Q: What does r2SCAN give for the Mo_Si substitutional defect at the (114) symmetric [1-10]-tilt grain boundary in C11b WSi2 (most stable solute configuration, Γ = 1/0.82 atoms/nm²)?
A: The shortest Mo–Si interatomic distance involving the solute is 2.31 Å, the shortest Mo–W interatomic distance involving the solute is 2.66 Å, the net atomic charge of the Mo solute (Bader) is 0.02 e, the Hirshfeld spin moment of the Mo solute is 0.00 μ_B and the Voronoi volume V_V of solute Mo is 13.9 Å3.